PET-OMat-S (machine-learned potential) gives Ag4SbSn in No. 123 an average volume per atom of 20.7 Å3/atom.

rVV10 predicts that ClH6IO2 in No. 160 (-1% biaxial strain parallel to (0001)) has a minimum optical phonon frequency ω_min at the Γ point (imaginary modes negative) of 70.47 cm⁻¹.

SCAN gives CN3Ta2V2 in No. 25 (remark: doubtful: the average over energy may be far from the value at the Fermi level itself, and can even change the other way) a N(E) within ~0.2 eV of EF of 0.429 states/eV per atom.

DFT (r2SCAN) predicts that ScNbS4 in P2/c has a computed band gap Eg of 0.52 eV.

hybrid DFT (HSE06) predicts that Hg2MgS3 in No. 9 (uniaxial [010] strain of +1.2%) has an average volume per atom of 24.9 Å3/atom.

DFT-PBEsol predicts that Al2O8PbSi2 in No. 147 has a formation enthalpy of -2.70 eV/atom.

DFT-PBEsol gives Ca2Mg3Al in R-3m a bulk resistivity × MFP, c direction of 11.20 10⁻¹⁶ Ω m².

DFT (LDA) gives PSbZn in No. 24 (in the ZnAsP lattice) a N(E) within ~0.2 eV of EF of 0.012 states/eV per atom.

DFT (LDA) predicts that GaNb in No. 63 (remark: doubtful: the average over energy may be far from the value at the Fermi level itself, and can even change the other way) has a N(E) within ~0.2 eV of EF of 0.261 states/eV per atom.

DFT (r2SCAN) predicts that wurtzite BeO (-0.75% biaxial strain parallel to (11-20)) has a strain perpendicular to the (11-20) plane of 0.354 %.

LAK gives Al3BiInP3 in No. 156 a formation enthalpy of -0.35 eV/atom.

DFT (LDA) predicts that BiSb3Nb4O16 in P1 has a computed minimum direct band gap of 2.354 eV.

HISS predicts that RuTi in No. 123 has a N(E) within ~0.4 eV of EF of 0.138 states/eV per atom.

DFT (r2SCAN) gives Rb2HSeI in P21/m an average volume per atom of 37.9 Å3/atom.

PBEsol+D3(BJ) gives MgO2Sr in No. 129 an average volume per atom of 13.4 Å3/atom.

DFT-PBEsol gives Zn2Cd3SeS4 in Cm a formation enthalpy of -0.68 eV/atom.